amorphous HfO2 with 6.7 OH per nm², reaction O-H* + Hf(NEtMe)4 → O-Hf(NEtMe)3* + HNEtMe (Hf(NEtMe)4 = tetrakis(ethylmethylamido)hafnium) at a full inhibitor layer of (dimethylamino)trimethylsilane (bound by SiMe3(NMe2) + H* → SiC3H9* + C2H7N; 2.5 per nm²), less one molecule per cell,, 1.19 nm² cell by HSE06-D3(BJ)//r2SCAN+rVV10 (remark: not checked against measurements; crowded by its periodic images; one patch of a glass that a learned potential made; the top may be a constrained point on the way into the layer) -> reaction barrier from the adsorbed state 0.67 eV
amorphous SiO2 film surface carrying 4.1 fluorine atoms per nm², ligand transfer F* + AlCl(CH3)2 → Cl* + AlF(CH3)2, which hands Cl to a top Si atom (originally bonded to 3 O and 1 F), surface unit cell of 1.45 nm² by rev-vdW-DF2//r2SCAN+rVV10 (remark: not checked against measurements; one patch of a glass that a learned potential made) -> ΔE_ads before reaction (negative if bound) -0.65 eV, ΔE (separated reactants → separated products) 0.28 eV